Compound & Case & Method & Remark & Result \\
\hline
H migration at Ru(0001) (toward the bulk) & 1.7 H atoms/nm², from its most stable site on the surface to that up to 2.15 Å deep & rev-vdW-DF2 & - & effective barrier for the overall process, ZPE not included 1.08 eV; shift in activation energy due to zero-point vibrations 0.01 eV; frequency prefactor evaluated at 300 °C 8.8e+12 s⁻¹ \\
α-quartz SiO2(10-10) with 7.6 vicinal silanols per nm² & etch step (*O)3Si(OH) + HF(g) + NH3(g) → (*O)2SiF(OH) + *OH + NH3(g) (HF breaking the Si-O back bond, with NH3 as the proton's relay), 1.31 nm² cell & rev-vdW-DF2//r2SCAN+rVV10 & r2SCAN+rVV10 missed its lab check on barriers; a better way to the gas may need less & overall energy barrier (largest increase from any state to a subsequent one, including desorption) 1.88 eV \\
migration of the B atom deeper into C54-type TiSi$_{2}$ at its Si-terminated (111) surface & axes a < b < c, 1.5 B atoms/nm², from its most stable site on the surface to that up to 2.15 Å deep & RPBE on rescaled rev-vdW-DF2 geometries & not checked against measurements; the clean surface is partly reconstructed & effective barrier for the overall process, ZPE not included 0.91 eV \\
Si(111) capped by a monolayer of Cl, one on each topmost Si & etch step (*Si)SiCl3 + *Si-Cl → *Si-*Si + SiCl4(g), where the two that stay were already bonded before the step (SiCl4 leaving, with a neighbour's Cl; once the site has reacted with 2 HCl), 1.15 nm² cell & HSE06-D3(BJ)//r2SCAN+rVV10 & r2SCAN+rVV10 missed its lab check on barriers; a better way to the gas may need less; includes the strain of a crowded layer & overall barrier including desorption (largest rise from any state to a later one) 0.73 eV \\
Cl-covered Nb(110) (4.9 Cl atoms per nm² on the terrace) & etch step *NbOCl + *Cl → NbOCl2(g) (the Nb is an adatom, and takes Cl from the terrace), 1.23 nm² cell & rev-vdW-DF2//r2SCAN+rVV10 & not checked against measurements; the open-shell product is less sure; the saddle may be that of another motion & overall barrier including desorption (largest rise from any state to a later one) 4.88 eV \\
fluorinated monoclinic HfO2(001), with 7.6 bridging F per nm² & etch step *HfF2 + *O + HF(g) + H2O(g) → *HfF2-F + *O-H + H2O(g) (HF splitting its H-F bond over HfF2 and O, with H2O as the proton's relay), 1.06 nm² cell & rev-vdW-DF2//r2SCAN+rVV10 & not checked against measurements; no saddle was found; the barrier from the intact adsorbed state is unknown; the surface is metastable, as it has a lower form & overall barrier including desorption (largest rise from any state to a later one) 0.62 eV \\
Ge(110) surface covered with adsorbed chlorine & reaction GeH4(g) + Cl* → GeH3* + HCl(g) (exchange with a surface group; the two bonds swap partners) at a surface Ge atom, 1.36 nm² cell & RPBE//r2SCAN+rVV10 & not checked against measurements; includes a rearrangement after desorption; includes the strain of a crowded layer & overall energy barrier including desorption (largest rise from any state to a later one) 3.12 eV \\
inward migration of N at the RuAl(100) surface with Al termination & 1.4 N atoms/nm², from its most stable site up to 2.15 Å deep to that 2.15 to 4.3 Å deep & BEEF-vdW on rescaled rev-vdW-DF2 geometries & not checked against measurements & effective barrier for the overall process, ZPE not included 1.73 eV \\
Ir(111) with 1.0 Cl per nm² on its terrace & etch step *Ir + *Cl → IrCl(g) (the Ir is an adatom, and takes Cl from the terrace), 1.02 nm² cell & rev-vdW-DF2//r2SCAN+rVV10 & not checked against measurements; the open-shell product is less sure; the saddle may be that of another motion & overall barrier including desorption (largest rise from any state to a later one) 5.25 eV \\
fluorinated α-Al2O3(0001), with 15.3 F per nm² & ligand transfer F* + AlCl(CH3)2 → Cl* + AlF(CH3)2, which hands Cl to a top Al atom (originally bonded to 3 O and 3 F; already with 1 Cl in place of as many F), 1.37 nm² cell & rev-vdW-DF2//r2SCAN+rVV10 & r2SCAN+rVV10 missed its lab check on barriers; a lower path may exist; a surface atom is also pulled from its site; the product has a lower form & overall barrier including desorption (largest rise from any state to a later one) 2.11 eV \\
unpassivated W(110) surface & reaction F* + BF2* → BF3 (ligand's removal by a reducing agent's fragment; following BF3 → BF2* + F*; the grafted B is bonded to two W of the surface), 1.13 nm² cell & RPBE//r2SCAN+rVV10 & not checked against measurements; a higher saddle may lie on the way & overall energy barrier including desorption (largest rise from any state to a later one) 0.17 eV \\
migration of atomic hydrogen out toward the stepped (321) face of molybdenum & the most weakly bound atom of an adsorbed layer of 10.8 H atoms/nm² (6 per cell), with the others left on the surface, from its most stable site up to 2.15 Å deep to that on the surface & RPBE on rescaled rev-vdW-DF2 geometries & not checked against measurements; a lower route may have been missed & effective barrier for the overall process, ZPE not included 0.25 eV \\
inward migration of B at the CoSi$_{2}$(111) surface with Si termination & 2.0 B atoms/nm², from its most stable site up to 2.58 Å deep to that 2.58 to 5.16 Å deep & r2SCAN+rVV10 on rescaled rev-vdW-DF2 geometries & not checked against measurements; the thin clean slab is slightly more stable with its upper planes slid; metastable, as a structure with a displaced host atom lies over 1 eV lower & effective barrier for the overall process, ZPE not included 0.56 eV \\
fluorinated monoclinic ZrO2(-111), with 18.0 F per nm² & ligand transfer F* + TiCl4 → Cl* + TiFCl3, which hands Cl to a top Zr atom (originally bonded to 5 F and 3 O), 1.33 nm² cell & r2SCAN+rVV10 & this method missed its lab check on barriers; a higher saddle may lie on the way; a lower path may exist; other bonds change too; the product has a lower form; the starting site has a lower form; the surface is metastable, as it has a lower form & overall barrier including desorption (largest rise from any state to a later one) 1.99 eV \\
N migration at Rh(111) (toward the bulk) & 1.8 N atoms/nm², from its most stable site up to 2.15 Å deep to that 2.15 to 4.3 Å deep & r2SCAN+rVV10 on rescaled rev-vdW-DF2 geometries & the slab may have a lower magnetic state & effective barrier for the overall process, ZPE not included 2.74 eV \\
outward diffusion of H at the Cu(111) surface & the most weakly bound atom of an adsorbed layer of 15.8 H atoms/nm² (8 per cell), with the others left on the surface, from its most stable site 2.15 to 4.3 Å deep to that up to 2.15 Å deep & BEEF-vdW on rescaled rev-vdW-DF2 geometries & not checked against measurements; the saddle leads to a state with another adatom moved & effective barrier for the overall process, ZPE not included 0.16 eV \\
β-Si3N4(0001) with 6.0 NH2 and 6.0 NH per nm² & reaction N-H* + HfCp(NMe2)3 → N-Hf(C5H5)(NMe2)2* + HNMe2 (first ligand exchange), 1.50 nm² cell & r2SCAN+rVV10 & this method missed its lab check on barriers; includes a rearrangement after desorption & overall energy barrier including desorption (largest rise from any state to a later one) 1.17 eV \\
InF$_{3}$ surface with (01-12) orientation & ligand transfer F* + Hhfac → hfac* + HF, which hands hfac to a top In atom (originally bonded to 6 F), 1.17 nm² cell & rev-vdW-DF2//r2SCAN+rVV10 & r2SCAN+rVV10 missed its lab check on barriers; the product has a lower form & overall barrier including desorption (largest rise from any state to a later one) 1.28 eV \\
six-coordinate site of α-AlF$_{3}$(01-12) & ligand transfer F* + BCl3 → Cl* + BFCl2, which hands Cl to a top Al atom (originally bonded to 6 F; already with 2 Cl in place of as many F), 1.92 nm² cell & r2SCAN+rVV10 & this method missed its lab check on barriers; a higher saddle may lie on the way; the barrier may be largely the molecule's release from another site; the product has a lower form & overall barrier including desorption (largest rise from any state to a later one) 3.37 eV \\
C migration at Ta(110) (toward the bulk) & 1.6 C atoms/nm², from its most stable site up to 2.15 Å deep to that 2.15 to 4.3 Å deep & r2SCAN+rVV10 on rescaled rev-vdW-DF2 geometries & - & effective barrier for the overall process, ZPE not included 1.99 eV \\
outward diffusion of F at the Al-terminated γ-TiAl(110) surface & indices of the four-atom cell, 1.5 F atoms/nm², from its most stable site 2.15 to 5 Å deep to that up to 2.15 Å deep & r2SCAN+rVV10 on rescaled rev-vdW-DF2 geometries & not checked against measurements; the slab may have a lower magnetic state & effective barrier for the overall process, ZPE not included 0.40 eV \\
Cl-passivated Si(001)-(2×1) with one P atom immediately below the reaction site & reaction SiH4(g) + Cl* → H* + SiH3Cl(g) (exchange with a surface group; the two bonds swap partners) at a surface Si atom, 2.36 nm² cell & r2SCAN+rVV10 & not checked against measurements; includes a rearrangement after desorption & overall energy barrier including desorption (largest rise from any state to a later one) 1.54 eV \\
diffusion of N toward the bulk at the Al-terminated θ-CuAl$_{2}$(001) surface & 1.4 N atoms/nm², from its most stable site up to 2.15 Å deep to that 2.15 to 5 Å deep & r2SCAN+rVV10 on rescaled rev-vdW-DF2 geometries & not checked against measurements & effective barrier for the overall process, ZPE not included 0.83 eV \\
hydroxylated wurtzite ZnO(0001), with 5.6 bridging OH per nm² & etch step *Zn + *OH + HCl(g) → *Zn-Cl + H2O(g) (HCl turning OH into H2O), 1.08 nm² cell & HSE06-D3(BJ)//r2SCAN+rVV10 & not checked against measurements; no saddle was found; the polar slab has an unscreened field & overall barrier including desorption (largest rise from any state to a later one) 1.10 eV \\
Al(111) with 8.2 F per nm² on its terrace & etch step *AlF + *F → AlF2(g) (the Al is an adatom, and takes F from the terrace), 1.10 nm² cell & r2SCAN+rVV10 & not checked against measurements; other bonds change too; the open-shell product is less sure & overall barrier including desorption (largest rise from any state to a later one) 2.75 eV \\
inward migration of hydrogen at the Ni/Si-terminated (111) surface of NiSi & axes b < a < c, the most weakly bound atom of an adsorbed layer of 10.4 H atoms/nm² (8 per cell), with the others left on the surface, from its most stable site on the surface to that up to 2.15 Å deep & RPBE on rescaled rev-vdW-DF2 geometries & not checked against measurements; metastable, as a structure with two adatoms bonded lies lower & effective barrier for the overall process, ZPE not included 0.52 eV \\
LaF$_{3}$ surface with (0001) orientation & ligand transfer F* + In(CH3)3 → CH3* + InF(CH3)2, which hands CH3 to a top La atom (originally bonded to 9 F), 1.33 nm² cell & rev-vdW-DF2//r2SCAN+rVV10 & r2SCAN+rVV10 missed its lab check on barriers; a higher saddle may lie on the way; no saddle was found & overall barrier including desorption (largest rise from any state to a later one) 2.40 eV \\
O migration at Pd(100) (toward the bulk) & 1.6 O atoms/nm², from its most stable site on the surface to that up to 2.15 Å deep & RPBE on rescaled rev-vdW-DF2 geometries & - & effective barrier for the overall process, ZPE not included 1.21 eV \\